When Sn in +3% strained Si(001) in the presence of Cl (Δμ = −0.04 eV) is calculated with DFT (r2SCAN), the excess surface free energy per unit area is 0.418 J/m2, the margin to a phase boundary is 0.96 eV and the energy change on segregation is -0.0849 eV.